crystal & symmetry & functional & result \\
\hline
KAgSiAs$_{2}$ & Cmme & r2SCAN+rVV10 & energy spacing of the two uppermost valence bands 0.69 eV \\
KCrSe$_{2}$ & R-3m & DFT-r2SCAN & Cr–Se nearest-neighbor distance 2.59 angstrom; K–Se nearest-neighbor distance 3.23 angstrom \\